DFT results

Crystal  Symmetry  System  Theory  Remark  Fermi contact term for ⁶⁹Ga [MHz]  b(⁶⁹Ga) (axial hf term, A∥ = a + 2b) [MHz]
monoclinic Ga2O3  -  gallium-site indium adjacent to a vacant gallium site (In(Ga)–Vac(Ga)), charge -1, spin 1, on the Ga site with 4 O at a mean 1.84 Å and the Ga site with 6 O at a mean 2.00 Å, about Cs symmetry, nucleus: Ga with 6 O at 1.91 to 2.09 Å, 1.98 Å from the atom with the most spin, mean of 2 alike  DD-PBE0 on HSE06 geometries  the isotropic part lacks core polarization  -42.0  -0.23
GaN  -  gallium-site iron adjacent to gallium-site scandium (Fe(Ga)–Sc(Ga)), charge +1, spin 2, about C1 symmetry, nucleus: Ga with 4 N at 1.93 to 2.00 Å, 3.18 Å from the atom with the most spin  PBEsol on HSE06 geometries  the isotropic part lacks core polarization  17.0  1.90
ZnGaInO4  P2/m, no. 10  zinc-site lithium adjacent to interstitial fluorine (Li(Zn)–F(i)), Ga and Zn ordered in rows, charge -1, spin 1/2, about C1 symmetry, nucleus: Ga with 4 O at 1.82 to 1.87 Å, 1.82 Å from the atom with the most spin  DD-PBE0 on HSE06 geometries  the isotropic part lacks core polarization  -88.0  1.64
zinc-blende GaAs  F-43m  Pt on Ga's site, charge 0, spin 3/2, about Td symmetry, nucleus: Ga with 4 As at 2.45 Å, 6.94 Å from the atom with the most spin, mean of 12 alike  HSE06  the ground state is unsure; the isotropic part lacks core polarization  -2.47  0.06
GaP  -  vacant gallium site adjacent to interstitial hydrogen (Vac(Ga)–H(i)), charge -1, spin 1/2, about Cs symmetry, nucleus: Ga with 4 P at 2.35 to 2.38 Å, 2.35 Å from the atom with the most spin  r²SCAN on HSE06 geometries  the isotropic part lacks core polarization; in a test radical the isotropic part was over 25% off the all-electron value  -46.0  -1.49
monoclinic ZrO2  P21/c, no. 14  oxygen-site carbon adjacent to zirconium-site gallium (C(O)–Ga(Zr)), charge 0, spin 1/2, on the O site with 3 Zr at a mean 2.09 Å, about C1 symmetry, nucleus: Ga with 3 O at 1.86 to 1.99 Å and 1 C at 1.92 Å, part of the defect, 1.92 Å from the atom with the most spin  HSE06  this charge is never the stable one; the isotropic part lacks core polarization  -145  6.12
MgO  -  magnesium-site gallium adjacent to oxygen-site nitrogen (Ga(Mg)–N(O)), charge +1, spin 1/2, about C2v symmetry, nucleus: Ga with 1 N at 1.99 Å and 5 O at 2.02 to 2.06 Å, part of the defect, 1.99 Å from the atom with the most spin  PBEsol on HSE06 geometries  the isotropic part lacks core polarization  -104  0.78
HfZrO4  Pc  Ga on Hf's site next to W on Hf's site, polar orthorhombic phase, Hf and Zr in alternate (001) planes, charge -1, spin 1, about C1 symmetry, nucleus: Ga with 5 O at 1.94 to 2.09 Å, part of the defect, 3.65 Å from the atom with the most spin  DD-PBE0 on HSE06 geometries  the isotropic part lacks core polarization  36.5  1.04
diamond cubic Si  Fd-3m  Ga on Si's site next to interstitial Ni, charge 0, spin 1/2, about Cs symmetry, nucleus: Ga with 4 Si at 2.36 to 2.55 Å and 1 Ni at 2.37 Å, part of the defect, 2.37 Å from the atom with the most spin  PBEsol on HSE06 geometries  the isotropic part lacks core polarization  2.57  25.3
theta-Al2O3  -  aluminum-site gallium adjacent to a vacant oxygen site (Ga(Al)–Vac(O)), charge +1, spin 1/2, on the Al site with 4 O at a mean 1.77 Å and the O site with 3 Al at a mean 1.83 Å, about Cs symmetry, nucleus: Ga with 3 O at 1.83 to 1.87 Å, part of the defect and with the most spin  DD-PBE0 on HSE06 geometries  this charge is never the stable one; the isotropic part lacks core polarization  2281  88.0
4H-SiC  -  silicon-site gallium adjacent to a vacant carbon site (Ga(Si)–Vac(C)), 4H polytype, charge 0, spin 1/2, on the hexagonal site of Si and the quasi-cubic site of C, about Cs symmetry, nucleus: Ga with 3 C at 1.98 to 2.00 Å, part of the defect, 3.11 Å from the atom with the most spin  DD-PBE0 on HSE06 geometries  rough, as it's sensitive to the k-mesh; the isotropic part lacks core polarization  -48.2  -2.94